Calculated properties

| Compound | Symmetry | Case | Theory | Remark | Result |
|---|---|---|---|---|---|
| bond scission in SiH3N(CH3)2* giving N(CH3)2* and SiH3* on the Si-terminated (10-12) facet of NbSi2 bearing 13.7 Si adatoms per nm² | - | 1.53 nm² cell | harmonic transition-state theory on optB88-vdW//rev-vdW-DF2 | the same calculation in rev-vdW-DF2 missed its lab check on clean surfaces' barriers; the surface itself rearranges; the layer has a lower arrangement that the search missed | decadic logarithm of the forward rate coefficient in s⁻¹ at 200 °C 6.8; decadic logarithm of the forward rate coefficient in s⁻¹ at 300 °C 7.8; decadic logarithm of the forward rate coefficient in s⁻¹ at 400 °C 8.5 |
| Ga on Ti's site in amorphous Ti42C17N41 | - | mean over sites | PBEsol on r2SCAN geometries | not checked against measurements; a learned potential made the glass; sites were chosen for an easy hop of the host's atom | binding energy to a neighboring Ti vacancy (positive = attractive) 0.32 eV |
| clean GaN(11-20) surface | - | reaction Zn(C2H5)2(g) → ZnC2H5* + C2H5* (dissociative adsorption; ZnC2H5 goes to the N atom and C2H5 to the Ga atom) at two bonded surface atoms (bare Ga and bare N), 1.14 nm² cell | r2SCAN+rVV10 | - | Δμ (outward, per cell), adsorbed products minus pre-step surface 0.24 e Å |
| the reaction HCOOH* → HCO* + OH* on Ru(0001) precovered with 1.3 dmpd per nm² | - | 1.59 nm² cell, dmpd: 2,4-dimethylpentadienyl | rev-vdW-DF2 | this method missed its lab check on clean surfaces' barriers; any barrier to entering the layer is left out | ETS relative to the gas-phase reactant -0.57 eV |
| reaction Sc(acac)3* → Sc(CH3C(O)CHC(CH2)O)(acac)2* + H* on Al/Sc-terminated Al3Sc(111) precovered with 2.5 CH3CH(CH2)CH3 per nm² | - | 2.03 nm² cell, acac: acetylacetonate | r2SCAN+rVV10//rev-vdW-DF2 | the same calculation in rev-vdW-DF2 missed its lab check on clean surfaces' barriers | activation barrier relative to the adsorbed reactant 1.15 eV; ETS relative to the gas-phase reactant -1.41 eV |
| ferroelectric o-phase (Pca21) Hf0.5Zr0.5O2 (001) layer between two grounded W (110) contacts | - | 8 cation planes thick, ordered alloy, bcc W strained to fit the film, abrupt single-domain model, polarization counted from cubic fluorite, with Ti in place of all the outermost cations at its top interface, at the bottom electrode | RPBE on r2SCAN+rVV10 geometries | the same calculation in r2SCAN+rVV10 missed its lab check; includes any change in the interface's bonding | ΔΦB for electrons (P away from electrode − P toward electrode) -0.46 eV |
| amorphous Ga-Zn oxide (Ga:Zn = 2:1) | - | Ga atom (with a share of the trapped electrons; neighbours O at 1.89, 1.95 and 1.98 Å; nearest metal Ga at 2.64 Å; 1.38 Å from the defect) at an O vacancy (charge 0; the missing O was bonded to 3 Ga; nearest metals Ga at 1.4 Å, Ga at 1.5 Å, Ga at 2.8 Å, Ga at 3.4 Å and Ga at 3.6 Å) | LAK ΔSCF on r2SCAN geometries | not checked against measurements; a learned potential made the glass; includes a lasting rearrangement of the glass | core-electron binding energy shift ΔCEBE of Ga 2p from the Ga mean in the defect-free film -0.09 eV |
| amorphous In-Ga-Zn-O (In:Ga:Zn = 2:1:3) | - | O atom (bonded to 1 In and 4 Zn; 2.98 Å from the defect) at an O vacancy with one H 2.6 Å away (charge -1; as H on metal; the missing O was bonded to 3 In and 1 Zn; the metals nearest to the vacant site are In at 1.8 Å, Zn at 2.3 Å, In at 2.3 Å, In at 2.6 Å and Zn at 2.8 Å) | DFT-r2SCAN | such values missed their lab check; a learned potential made the glass; it may ionize in a larger cell; metals trap two of the electrons, and in HSE06 such forms are almost never as stable as charge +1 | C_Q(¹⁷O) -1.28 MHz; quadrupolar asymmetry parameter ηQ 0.38 |
| amorphous In-Ga-Zn-O (In:Ga:Zn = 3:2:1) | - | O atom (bonded to 2 Ga and 1 Zn at 1.81 to 1.96 Å), defect-free, quenched sample 7 | LAK on r2SCAN geometries | such values missed their lab check; a learned potential made the glass | C_Q(¹⁷O) 5.20 MHz |
| GaAs | F-43m | ordered alloy with Bi on 1 of 8 As sites, neutral Ga8As7Bi cell of symmetry F-43m, in shear on (111) along [11-2], other stresses relaxed | DFT-r2SCAN | - | bond distance r_Ga–Bi (bond with the largest elongation, shear strain 17.5%) 2.658 Å; bond distance r_Ga–Bi (bond with the largest elongation, shear strain 21%) 2.674 Å; bond distance r_Ga–Bi (bond with the largest elongation, shear strain 24.5%) 2.688 Å; bond distance r_Ga–Bi (bond with the largest elongation, shear strain 28%) 2.707 Å; bond distance r_Ga–Bi (bond with the largest elongation, shear strain 31.5%) 2.734 Å; bond distance r_Ga–Bi (bond with the largest elongation, shear strain 35%) 2.768 Å |
| ZnGaInO4 | P2/m | pair made of the gallium vacancy and a substitutional tungsten impurity at the indium site (V_Ga–W_In), with its cations ordered, on the In site with 6 O neighbours at a mean 2.19 Å, net spin 0 μB at charge 0 and 1 μB at charge -1, in a metastable form at charge 0 | DD-r2SCAN | the same atoms are lower as another defect | E(-/0) - E_VBM 3.29 eV; E_CBM - E(-/0) 0.79 eV |
| fluorinated monoclinic HfO2(-111), with 18.3 F per nm² | - | one impact of a neutral 25 eV Ar atom, incident along the normal, on a line that passes 1.88 Å from F 1.8 Å above the top and 1.18 Å from F 1.2 Å above the top, slab at 0 K, depths below the host's highest atom, negative above it | r2SCAN molecular dynamics | one trajectory, not a mean | distance from the projectile to the nearest atom at 37.9 fs 2.01 Å; distance from the projectile to the nearest atom at 71.5 fs 2.39 Å; distance from the projectile to the nearest atom at 130.7 fs 2.74 Å; distance from the projectile to the nearest atom at 157.1 fs 2.63 Å; distance from the projectile to the nearest atom at 184.1 fs 2.56 Å; distance from the projectile to the nearest atom at 237.9 fs 3.42 Å |